Crystal, Symmetry, Case, Theory, Remark, Result
zinc-blende GaAs, F-43m, "B on Ga's site next to interstitial H, charge 0, C3v symmetry, local vibrational mode: the highest of 4, mainly a stretch of B-H", r2SCAN, -, isotope shift of the harmonic wavenumber (D in place of the defect's H) -540.4 cm-1; harmonic H/D wavenumber ratio (D in place of the defect's H) 1.362; isotope shift of the harmonic wavenumber (¹⁰B in place of ¹¹B at the defect's B) 7.5 cm-1
reaction SiCl(NCO)(g) → SiCl(g) + NCO(g), -, -, CCSD(T)//ωB97X-D3(BJ), not checked against measurements, bond dissociation energy at 0 K 4.72 eV
gas-phase dissociation Al(iPr)3 → Al(iPr)2 + iPr, -, -, r2SCAN-D4//ωB97X-D3(BJ), not checked against measurements, bond dissociation energy at 0 K 2.67 eV
short-circuited Pt(111)/ZrO2(111)/Pt(111) capacitor with the film in the ferroelectric Pca2_1 phase, -, "single-domain slab with 6 cation planes, fcc platinum strained to fit it, atomically abrupt interfaces, polarization measured from the cubic fluorite structure", PBEsol on r2SCAN+rVV10 geometries, not checked against measurements, out-of-plane electric field in the film (negative if it opposes the polarization) -0.5 MV/cm